Calculations on the 180° ferroelectric domain wall on (110) in tetragonal BaTiO3 (at -2.5% biaxial strain across the polar axis) with DFT-PBEsol (remark: not checked against measurements) yield an EDW of 33.5 mJ/m², a DW migration barrier (whole wall, one step) of 81.4 mJ/m² and a difference in polarization between the domains on either side of the wall of 101.7 μC/cm². Calculations on an O atom (bonded to 3 In and 1 Ga; 2.67 Å from the defect) at interstitial H (charge +1; as a hydroxyl; nearest metals In at 2.5 Å, In at 2.6 Å, Ga at 2.6 Å, In at 2.6 Å and In at 2.7 Å) in a-In-Ga-O (cation ratio In:Ga = 2:1) with HSE06 on r2SCAN geometries (remark: such values missed their lab check; a learned potential made the glass) yield a ¹⁷O quadrupole coupling constant (C_Q) of 3.72 MHz.